We ran transition-state theory on RPBE with PBEsol's prefactor on a single Al adatom at an A-type step on Al(111) with Ti in every other edge site (remark: the same calculation in r2SCAN+rVV10 missed its lab check on barriers; the slab's magnetism may be an artefact; the added element's arrangement is assumed) and found that its k_edge per path for hopping along the step foot (T = 25 °C) is 340 s⁻¹, its k_edge per path for hopping along the step foot (T = 100 °C) is 39000 s⁻¹, its k_edge per path for hopping along the step foot (T = 250 °C) is 8.8e+06 s⁻¹ and its k_edge per path for hopping along the step foot (T = 400 °C) is 1.8e+08 s⁻¹.
When a single Pd adatom at an A step (with a square microfacet) of Ru(0001) is calculated with transition-state theory on PBEsol (remark: the same calculation in r2SCAN+rVV10 missed its lab check on barriers), the k_edge per path for hopping along the step foot (T = 25 °C) is 260 s⁻¹, the k_edge per path for hopping along the step foot (T = 100 °C) is 30000 s⁻¹, the k_edge per path for hopping along the step foot (T = 250 °C) is 6.4e+06 s⁻¹ and the k_edge per path for hopping along the step foot (T = 400 °C) is 1.3e+08 s⁻¹.
We ran transition-state theory on RPBE with r2SCAN+rVV10's prefactor on a single Pt adatom at an A step (with a square microfacet) of Au(111) (remark: the same calculation in r2SCAN+rVV10 missed its lab check on barriers) and found that its k_edge per path for hopping along the step foot (T = 25 °C) is 7.8 s⁻¹, its k_edge per path for hopping along the step foot (T = 100 °C) is 1600 s⁻¹, its k_edge per path for hopping along the step foot (T = 250 °C) is 740000 s⁻¹ and its k_edge per path for hopping along the step foot (T = 400 °C) is 2.2e+07 s⁻¹.
We ran transition-state theory on RPBE with r2SCAN+rVV10's prefactor on an isolated Mo adatom at the B-type step (triangular microfacet) on Mg(0001) (remark: the same calculation in r2SCAN+rVV10 missed its lab check on barriers; the adatom is metastable, as it's lower once it enters or rearranges the surface; functionals disagree on its spin) and found that its k_edge per path for hopping along the step foot (T = 25 °C) is 1.1e+09 s⁻¹, its k_edge per path for hopping along the step foot (T = 100 °C) is 4.8e+09 s⁻¹, its k_edge per path for hopping along the step foot (T = 250 °C) is 2.5e+10 s⁻¹ and its k_edge per path for hopping along the step foot (T = 400 °C) is 6.2e+10 s⁻¹.
We ran transition-state theory on r2SCAN+rVV10 with PBEsol's prefactor on a single Mn adatom at an A step (with a square microfacet) of Rh(111) (remark: this method missed its lab check on barriers; the slab's magnetism may be an artefact) and found that its k_edge per path for hopping along the step foot (T = 25 °C) is 450000 s⁻¹, its k_edge per path for hopping along the step foot (T = 100 °C) is 1.1e+07 s⁻¹, its k_edge per path for hopping along the step foot (T = 250 °C) is 4.6e+08 s⁻¹ and its k_edge per path for hopping along the step foot (T = 400 °C) is 3.5e+09 s⁻¹.
We ran transition-state theory on PBEsol with r2SCAN+rVV10's prefactor on a single Zr adatom at a close-packed step on the Ag(100) surface (remark: the same calculation in r2SCAN+rVV10 missed its lab check on barriers; the adatom is metastable, as it's lower once it enters or rearranges the surface; functionals disagree on its spin) and found that its k_edge per path for hopping along the step foot (T = 25 °C) is 59000 s⁻¹, its k_edge per path for hopping along the step foot (T = 100 °C) is 2e+06 s⁻¹, its k_edge per path for hopping along the step foot (T = 250 °C) is 1.1e+08 s⁻¹ and its k_edge per path for hopping along the step foot (T = 400 °C) is 1e+09 s⁻¹.
We ran transition-state theory on r2SCAN+rVV10 with PBEsol's prefactor on an isolated Ag adatom at the B-type step (triangular microfacet) on Pt(111) (remark: this method missed its lab check on barriers; the slab's magnetism may be an artefact) and found that its k_edge per path for hopping along the step foot (T = 25 °C) is 6.4e+06 s⁻¹, its k_edge per path for hopping along the step foot (T = 100 °C) is 7.8e+07 s⁻¹, its k_edge per path for hopping along the step foot (T = 250 °C) is 1.3e+09 s⁻¹ and its k_edge per path for hopping along the step foot (T = 400 °C) is 6.5e+09 s⁻¹.
We ran transition-state theory on RPBE with r2SCAN+rVV10's prefactor on a single Zr adatom at a close-packed step on the W(110) surface (remark: the same calculation in r2SCAN+rVV10 missed its lab check on barriers) and found that its k_edge per path for hopping along the step foot (T = 25 °C) is 720 s⁻¹, its k_edge per path for hopping along the step foot (T = 100 °C) is 59000 s⁻¹, its k_edge per path for hopping along the step foot (T = 250 °C) is 9e+06 s⁻¹ and its k_edge per path for hopping along the step foot (T = 400 °C) is 1.5e+08 s⁻¹.
When a single Zn adatom at a close-packed step on the Nb(110) surface is calculated with transition-state theory on PBEsol (remark: the same calculation in r2SCAN+rVV10 missed its lab check on barriers), the k_edge per path for hopping along the step foot (T = 25 °C) is 8.2e+07 s⁻¹, the k_edge per path for hopping along the step foot (T = 100 °C) is 6.4e+08 s⁻¹, the k_edge per path for hopping along the step foot (T = 250 °C) is 6.6e+09 s⁻¹ and the k_edge per path for hopping along the step foot (T = 400 °C) is 2.4e+10 s⁻¹.